First-principles data

| crystal | space group | case | method | remark | result |
|---|---|---|---|---|---|
| Fe2PtCo5Ni | Cm | - | MACE-MPA-0 (machine-learned potential) | - | atomic volume 11.8 Å^3/atom |
| TiPtS4 | P-3m1, No. 164 | gallium at the platinum position (Ga_{Pt}), 1 in 6 | optB88-vdW | doubtful: it includes the strain energy of another functional's geometry | substitutional energy -0.12 eV |
| NaPSe3 (100) surface | P-1, No. 2 | 17.6 Å film | HSE06 | - | calculated bandgap energy 2.29 eV |
| Hf2InN | P63/mmc, No. 194 | neutral interstitial indium (In_{i}), 32-atom cell | r²SCAN | - | largest atomic shift in the host crystal 0.927 Å |
| Ti5In2Sn (100) surface | I4/mmm, No. 139 | 10.3 Å film | HSE06 | - | calculated bandgap energy 0.00 eV |
| ordered MgZr0.5Ti0.5O3 | R3, No. 146 | - | r²SCAN | - | atomic volume 10.8 Å^3/atom |
| ordered Mg2.5Zn0.5In | C2/m, No. 12 | neutral indium on the magnesium site (In_{Mg}) (next to 4 In, 6 Mg and 2 Zn), 32-atom cell, from the pure elements | PBEsol | - | E_f 0.00 eV |
| CoPt2Ni | P4/mmm | - | rVV10+SOC | - | calculated bandgap energy 0.00 eV |
| Ba2CaMoO6 | C2/m, No. 12 | - | HSE12s+SOC | - | calculated direct band gap 3.763 eV |
| Ba2Pd6GeAs (11-20) surface | R-3m, No. 166 | 10.0 Å film | HSE06 | - | density of states within about 0.2 eV of the Fermi energy 0.228 states/eV per atom |
| Ti4Co7Ge6 | Im-3m, No. 229 | tungsten at the titanium position (W_{Ti}), 1 in 8 | PBEsol | - | density of states within about 0.4 eV of the Fermi energy 0.829 states/eV per atom; spin polarization around the Fermi energy 3.22 %; total spin magnetic moment of the cell 1.692 Bohr magnetons; largest local magnetic moment (spin contribution) 0.356 Bohr magnetons |
| Sr2Rh4PdSb3 | P-4m2 | neutral Sb vacancy (4-fold site), 30-atom cell | r²SCAN | - | average outward relaxation of the first-neighbor shell around the defect 0.039 Å; largest atomic shift in the host crystal 0.106 Å |